Y,Mo-codoped polar orthorhombic ZrO2 (Pca2₁) with 12.5% Y and 6.25% Mo on the cation sites (zero external stress, random alloy modelled by one Zr26Y4Mo2O64 SQS) was studied in r²SCAN, where its direction-averaged clamped-strain static permittivity equals 27.8, its static relative permittivity εr along the long axis a at constant strain equals 21.6, its εb at fixed strain (static) equals 30.5 and its εc at fixed strain (static, polar axis) equals 31.2.
the rutile modification of TiO2 (pseudomorphic (111) layer on MoO2, SG C2/c, ideal rutile axes a ≤ b) was studied in DFT-LDA (remark: the same calculation in PBEsol on the r2SCAN+rVV10 structure missed its lab check), where its high-frequency dielectric constant along a equals 6.48, its ion-clamped dielectric constant along b equals 6.48 and its electronic (ion-clamped) permittivity along c equals 8.28.
Within HSE06 on r2SCAN geometries, Bi-substituted 4H-SiC (P63mc, 2.78% of C atoms replaced, dopant density 1.3×10²¹ cm⁻³) (uncharged dopants in a regular array, each on a hexagonal site next to 4 silicon atoms, r2SCAN lattice as before doping, 3m symmetry at the dopant, SOC ignored) (remark: not checked against measurements; another form is close in energy, and other methods may prefer it; dopant states pin the Fermi level, so the carrier count is an estimate; the valence band edge is ill-defined) is found to have a ΔE on doping, lowest split VBM level (majority spin) of -0.251 eV, a majority-spin spectral weight of the lowest VBM sublevel of 69 %, a doping-induced shift of the second-lowest level of the split valence band edge (majority spin) of 0.977 eV and a VBM spectral weight in the second lowest of its split levels (majority spin) of 24 %.
AlN in the flat-layer P6_3/mmc-type hexagonal structure (planarity imposed), with Zn on 8.33% and Si on 8.33% of cation sites (epitaxially strained to the (0001) plane of the wurtzite phase at -2% biaxial strain, single Al40Zn4Si4N48 SQS) was studied in HSE06 on r2SCAN+rVV10 geometries (remark: this method missed its lab check), where its computed bandgap (counting any defect levels) equals 4.5 eV.
Within LAK + defect scattering theory, a substitutional S impurity at the Cu site (SCu) in CuAl2 (copper dialuminide) [I4/mcm, #140] (remark: not checked against measurements) is found to have a Tr(Δρ0)/(3c) (c → 0) of 11.9 μΩ cm per at.%.
Within HSE, the complex formed by interstitial H and a substitutional N impurity at the O site (H_i–N_O) in monoclinic gallium oxide (charge +1, spin 1/2, on the O site with 3 Ga at a mean 1.87 Å, about C1 symmetry, nucleus: Ga with 3 O at 1.80 to 1.94 Å and 1 N at 1.87 Å, 1.87 Å from the atom with the most spin) (remark: this charge is never the stable one; the isotropic part lacks core polarization) is found to have a smallest-magnitude principal value of the ⁶⁹Ga hyperfine tensor of -133 MHz, a ⁶⁹Ga principal hyperfine coupling constant (second largest in magnitude) of -141 MHz and a gallium-69 hyperfine parameter along the principal axis of strongest coupling of -143 MHz.
Within r²SCAN, an O atom (bonded to 1 In, 1 Ga and 1 Zn; 2.00 Å from the defect) at an O vacancy holding two H (charge +2; as one H on metal and a hydroxyl; the missing O was bonded to 1 In, 1 Ga and 1 Zn; nearest metals Ga at 1.6 Å, Zn at 2.0 Å, Zn at 3.0 Å, In at 3.0 Å and In at 3.6 Å) in reduced-density amorphous InGaZnO4 (ρ = 5.24 g cm⁻³) (remark: not checked against measurements; a learned potential made the glass; without the cell's charged background, about 0.2 eV higher per unit of positive charge; with the core hole its sign may differ) is found to have an O 1s binding energy shift in the initial-state approximation, relative to the O mean in the pristine film of 0.31 eV and an O 1s binding energy shift without final-state effects, relative to the same atom in the absence of the defect of 0.48 eV.
the gas-phase dissociative ionization e⁻ + Pd(CO) → Pd + CO⁺ + 2 e⁻ was studied in PBE0-D3(BJ)//ωB97X-D3(BJ) (remark: not checked against measurements), where its thermochemical threshold Eth(0 K) equals 15.95 eV.
Within PBEsol at r2SCAN's lattice, a substitutional F impurity at the O site (FO) in sinoite (disilicon dinitride oxide) (charge -1, C1 symmetry, atom: the defect's F, with 1 Si as neighbours) is found to have an ωE (stiffest axis, all other atoms clamped) of 443 cm-1.
gaseous ZnCl2(NCMe)⁻ (doublet, in loosely held pieces, anion of: (acetonitrile)dichlorozinc) was studied in ωB97X-D3(BJ), where its closest Zn-Cl distance equals 2.284 Å and its Zn–N distance equals 6.759 Å.
Cu(S) Σ11 (113)/[1-10] symmetric tilt grain boundary, fcc Cu host with S at the boundary (0.85 nm² per solute atom) was studied in r²SCAN (remark: not checked against measurements), where its segregation energy to the free surface, referenced to a substitutional solute in bulk Cu, without solute migration to another surface site after cleavage (negative favours segregation) equals -2.18 eV.
the GaCl2 + H⁺ + 2e⁻ channel in the electron ionization of gas-phase GaHCl2 was studied in ωB97M-V//ωB97X-D3(BJ) (remark: not checked against measurements), where its thermochemical threshold Eth(0 K) equals 16.72 eV.
Within ωB97M-V//r2SCAN+rVV10, Mo(CO)6 adsorbed on a full inhibitor layer of acetylacetone (enol) (bound by Hacac + OH* → C5H7O2* + H2O; 3.6 per nm²), less one molecule per cell, on a-Al2O3 (7.2 OH/nm²) (lateral cell area: 1.11 nm²) (remark: not checked against measurements; one patch of a glass that a learned potential made; the slab has a lower form) is found to have an adsorption energy for molecular (undissociated) adsorption, negative if favourable of -0.54 eV.
Within r2SCAN ΔSCF on HSE06 geometries, an O atom (bonded to 2 Si at 1.61 to 1.63 Å with an angle of 156°; 5.4 Å into the amorphous SiO2 from the interface) in a stack of nitrided SiO2 layer on (11-20)-oriented 4H-SiC (remark: atoms' shifts narrowly missed their lab check; one small model of the interface) is found to have an O 1s CLS vs. mean BE inside a-SiO2 of 0.16 eV.
Within DD-PBE0 on r2SCAN geometries, an additional copper atom in the amorphous Nb2O5 matrix (averaged over cells with only the lowest-energy site of each counted) (remark: not checked against measurements; a learned potential made the glass) is found to have a (+/2+) CTL above the VBM of 2.86 eV.
Within B2GP-PLYP-D3(BJ)//ωB97X-D3(BJ), gaseous PbI2 (name: lead diiodide) (remark: not checked against measurements; probably a little low, as the bonds to iodine come out too short) is found to have an EA (vertical) of 1.62 eV and an anion vertical detachment energy of 1.92 eV.